Computed values

Mo2O3 (space group R-3c) by HSE06 => largest local moment 1.07 μB, μ0M 0.00 T
Sc2InN3 (space group Amm2) by r²SCAN => largest local moment 0.65 μB, μ0M 0.00 T, magnitude of the spin polarisation of the Fermi-level density of states 0.00 %, energy by which FM order is favored over the best competing order -11 meV per magnetic atom
NbO4Os (space group No. 7) by r²SCAN => largest local moment 0.34 μB, μ0M 0.00 T, magnitude of the spin polarisation of the Fermi-level density of states 0.00 %, energy by which FM order is favored over the best competing order -24.2 meV per magnetic atom
Au2Co2O5 (space group No. 12) by r2SCAN+U (remark: the magnetic order is undecided) => largest local moment 2.49 μB, μ0M 0.34 T, magnitude of the spin polarisation of the Fermi-level density of states 69 %, energy by which FM order is favored over the best competing order 0.0 meV per magnetic atom